Calculated properties

B$_4$Ti$_3$W$_3$ in Amm2, #38
functional: r²SCAN
free-carrier plasma frequency: 3.95 eV
rms band velocity at the Fermi level: 4.66 ×10⁵ m/s
ρλ: 15.4 ×10⁻¹⁶ Ω m²
ħω_p,min: 3.05 eV
largest intraband plasma frequency: 5.25 eV
ρλ product along the best axis: 8.96 ×10⁻¹⁶ Ω m²

Ag$_2$Cl$_9$K$_3$Pd in P$\bar{3}$m1, #164
functional: r2SCAN+rVV10
free-carrier plasma frequency: 1.40 eV
rms band velocity at the Fermi level: 3.27 ×10⁵ m/s
ρλ: 85.8 ×10⁻¹⁶ Ω m²
ħω_p,min: 1.38 eV
largest intraband plasma frequency: 1.44 eV
ρλ product along the best axis: 80.5 ×10⁻¹⁶ Ω m²

InMg$_2$Rh in P6$_3$/mmc, #194
functional: r²SCAN
free-carrier plasma frequency: 5.58 eV
rms band velocity at the Fermi level: 6.26 ×10⁵ m/s
ρλ: 11.1 ×10⁻¹⁶ Ω m²
ħω_p,min: 4.90 eV
largest intraband plasma frequency: 5.89 eV
ρλ product along the best axis: 10.4 ×10⁻¹⁶ Ω m²

B$_4$Co$_5$Y$_2$ in Fmmm, #69
functional: r²SCAN
free-carrier plasma frequency: 2.56 eV
rms band velocity at the Fermi level: 3.17 ×10⁵ m/s
ρλ: 25.4 ×10⁻¹⁶ Ω m²
ħω_p,min: 2.19 eV
largest intraband plasma frequency: 3.09 eV
ρλ product along the best axis: 19.7 ×10⁻¹⁶ Ω m²

Sc8Ru2Zn in Imm2
functional: r²SCAN
free-carrier plasma frequency: 1.89 eV
rms band velocity at the Fermi level: 1.73 ×10⁵ m/s
ρλ: 25.8 ×10⁻¹⁶ Ω m²
ħω_p,min: 1.19 eV
largest intraband plasma frequency: 2.44 eV
ρλ product along the best axis: 16.0 ×10⁻¹⁶ Ω m²

Cu$_4$IrLa in Cmmm, #65
functional: r²SCAN
free-carrier plasma frequency: 4.21 eV
rms band velocity at the Fermi level: 6.04 ×10⁵ m/s
ρλ: 17.7 ×10⁻¹⁶ Ω m²
ħω_p,min: 2.98 eV
largest intraband plasma frequency: 5.35 eV
ρλ product along the best axis: 11.2 ×10⁻¹⁶ Ω m²

CdRh$_2$Th in P4/mmm, #123
functional: r²SCAN
free-carrier plasma frequency: 3.12 eV
rms band velocity at the Fermi level: 5.56 ×10⁵ m/s
ρλ: 32.5 ×10⁻¹⁶ Ω m²
ħω_p,min: 2.83 eV
largest intraband plasma frequency: 3.25 eV
ρλ product along the best axis: 31.5 ×10⁻¹⁶ Ω m²

Ca$_5$GaMg$_2$Zn$_2$ in P4/mbm, #127
functional: r²SCAN
free-carrier plasma frequency: 3.55 eV
rms band velocity at the Fermi level: 4.44 ×10⁵ m/s
ρλ: 20.2 ×10⁻¹⁶ Ω m²
ħω_p,min: 3.12 eV
largest intraband plasma frequency: 4.29 eV
ρλ product along the best axis: 14.8 ×10⁻¹⁶ Ω m²

VMnIr2 in Pmm2
functional: r²SCAN
free-carrier plasma frequency: 3.17 eV
rms band velocity at the Fermi level: 2.88 ×10⁵ m/s
ρλ: 15.5 ×10⁻¹⁶ Ω m²
ħω_p,min: 2.20 eV
largest intraband plasma frequency: 3.81 eV
ρλ product along the best axis: 10.4 ×10⁻¹⁶ Ω m²

Hf2Ti3C4 in C2/m
functional: r²SCAN
free-carrier plasma frequency: 3.49 eV
rms band velocity at the Fermi level: 4.72 ×10⁵ m/s
ρλ: 20.0 ×10⁻¹⁶ Ω m²
ħω_p,min: 2.55 eV
largest intraband plasma frequency: 4.10 eV
ρλ product along the best axis: 15.4 ×10⁻¹⁶ Ω m²

Ca$_2$Ge$_4$Pd$_3$Zn in P$\bar{4}$m2, #115
functional: r²SCAN
free-carrier plasma frequency: 5.23 eV
rms band velocity at the Fermi level: 6.93 ×10⁵ m/s
ρλ: 12.9 ×10⁻¹⁶ Ω m²
ħω_p,min: 3.90 eV
largest intraband plasma frequency: 5.78 eV
ρλ product along the best axis: 10.6 ×10⁻¹⁶ Ω m²

Cl$_6$FrIr in R$\bar{3}$m, #166
functional: r2SCAN+rVV10
free-carrier plasma frequency: 1.15 eV
rms band velocity at the Fermi level: 1.68 ×10⁵ m/s
ρλ: 66.3 ×10⁻¹⁶ Ω m²
ħω_p,min: 0.67 eV
largest intraband plasma frequency: 1.33 eV
ρλ product along the best axis: 50.2 ×10⁻¹⁶ Ω m²